Simulation summary

compound & symmetry & case & functional & remark & result & observed \\
\hline
Mn3FeAs4 & Pm & - & SevenNet-l3i5 (machine-learned potential) & - & lowest ω_opt(Γ) (< 0 if imaginary) 107.1 cm^-1 & - \\
CrSe2 & - & sheet, +1% uniaxial strain in its plane, at right angles to a shortest lattice vector & DFT-r2SCAN & - & DOS near EF (about ±0.2 eV) 0.595 states/eV per atom; spin polarisation in the vicinity of the Fermi level 73.37 %; largest on-site spin moment 2.653 μB; energy relative to the unstrained structure 0.636 meV atom⁻¹; uniaxial stress as force per unit width (positive for tension) 0.530 N/m & - \\
epsilon-zirconium(II) hydride & I4/mmm & - & BLYP & - & basal-plane ρλ 20.12 10⁻¹⁶ Ω m²; ρ × λ parallel to the c axis 18.38 10⁻¹⁶ Ω m² & - \\
α-PbO2-type titanium(IV) oxide & - & under uniaxial strain of -0.5% in the [001] direction & Buckingham (force field) & without LO-TO splitting & maximum zone-center phonon frequency (no LO-TO splitting) 845 cm^-1 & unstrained TiO2 (rutile, P42/mnm): highest zone-centre phonon 826 cm⁻¹ (Raman-active B2g mode) \\